DFT results

Crystal, Space group, System, Theory, Remark, Lowest charge state that is stable [e]
GaAs (gallium arsenide), -, Ni replacing Ga, r2SCAN with HSE06 band edges, a charge may not be stable; this method missed its lab check, -2
Pb₂ZrTiO₆ (PZT 50/50), R3m, N at an interstitial site, r2SCAN with HSE06 band edges, a lower state may be missing; the guest may have taken a host atom's site; a further charge may be stable, -3
B-tantalum pentoxide, -, Mo replacing Ta, r2SCAN with HSE06 band edges, a charge may not be stable, -3
wurtzite beryllium oxide, -, Ta replacing Be, r2SCAN with HSE06 band edges, a charge may not be stable, -4
monoclinic hafnium oxide, P2₁/c, Ta replacing Hf, DD-RSH-CAM, a charge may not be stable; a further charge may be stable; this method missed its lab check, -3
rutile titanium dioxide, -, Ga replacing Ti, r2SCAN with HSE06 band edges, this method missed its lab check, -1
GaAl7N8, Cm, "Ni on Al's site, an ordered alloy, on the 2a site with 4 N neighbours at a mean 1.90 Å", r2SCAN with HSE06 band edges, this method missed its lab check, -2
GaP (gallium phosphide), -, Cl replacing P, r2SCAN with HSE06 band edges, a charge may not be stable, -2
B₄C (boron carbide), Cm, Cr at an interstitial site, HSE06, a lower state may be missing; this method missed its lab check, -2
α-gallium oxide, R3̄c, As replacing O, DD-RSH-CAM, this method missed its lab check, -1
rhombohedral molybdenum disulfide, -, In replacing Mo, DD-RSH-CAM, a charge may not be stable; this method missed its lab check, -3
cubic boron arsenide, -, W at an interstitial site, r2SCAN with HSE06 band edges, a lower state may be missing, 0.00
HfSiO4, I41/amd, Mo on Hf's site, r2SCAN with HSE06 band edges, a further charge may be stable; the carriers may be the host's own; a charge may not be stable, -4
bixbyite indium oxide, Ia3̄, "Mn replacing In, Wyckoff position 24d, coordinated by 6 O at an average distance of 2.19 Å", DD-RSH-CAM, a lower state may be missing; a further charge may be stable; this method missed its lab check, 0.00
zincblende Ge₀.₅Si₀.₅, F4̄3m, K replacing Ge, DD-RSH-CAM, a further charge may be stable; a charge may not be stable, -1
α-Al2O3, R-3c, Mg on Al's site, HSE06, a lower state may be missing; a further charge may be stable; not checked against measurements, -1
Dy₂O₃ (dysprosium oxide), Ia3̄, N at an interstitial site, r2SCAN with HSE06 band edges, a lower state may be missing; the guest may have taken a host atom's site; a further charge may be stable, -3
cubic boron phosphide, -, Ta at an interstitial site, r2SCAN with HSE06 band edges, a lower state may be missing, -1
AlAs (aluminum arsenide), -, Ta at an interstitial site, DD-RSH-CAM, a lower state may be missing; a charge may not be stable; this method missed its lab check, -1
c-boron nitride, -, Ru replacing B, DD-RSH-CAM, -, -2
tetragonal barium titanate, P4mm, P at an interstitial site, r2SCAN with HSE06 band edges, the perfect host is probably unstable at 0 K; a lower state may be missing; a charge may not be stable; a further charge may be stable, -1
low quartz (silica), -, Ce replacing Si, DD-RSH-CAM, a further charge may be stable; not checked against measurements, -3
3C-silicon carbide, F4̄3m, Mn replacing Si, HSE06, a charge may not be stable; this method missed its lab check, -2
ordered Ge₀.₂₅Si₀.₇₅, P4̄m2, "Zn at an interstitial site, ordered alloy", HSE06, a further charge may be stable; a lower state may be missing; this method missed its lab check, 0.00
ZnInGaO₄ (indium gallium zinc oxide), R3m, K replacing Zn, HSE06, a lower state may be missing; a further charge may be stable; not checked against measurements, -1
monoclinic As2Se3, P21/c, "Zn on As's site, on the 4e site with 3 Se neighbours at a mean 2.42 Å", r2SCAN+rVV10 with HSE06 band edges, a further charge may be stable; this method missed its lab check, -1
zincblende aluminum phosphide, -, Co at an interstitial site, HSE06, a lower state may be missing; this method missed its lab check, 0.00
2H-WSe2, P63/mmc, Si on Se's site, HSE06, a charge may not be stable, -2
ZnTe (zinc telluride), -, Co at an interstitial site, r2SCAN+rVV10 with HSE06 band edges, a lower state may be missing; a further charge may be stable; a charge may not be stable, -2
tetragonal PbTiO3, P4mm, interstitial F, r2SCAN with HSE06 band edges, a lower state may be missing; a further charge may be stable, -1
ordered Hf₀.₅Zr₀.₅O₂, Cmmm, W at an interstitial site, r2SCAN with HSE06 band edges, a lower state may be missing; the carriers may be the host's own; a charge may not be stable; a further charge may be stable, -4
InN (indium nitride), -, W at an interstitial site, r2SCAN with HSE06 band edges, a lower state may be missing; a further charge may be stable; this method missed its lab check, 0.00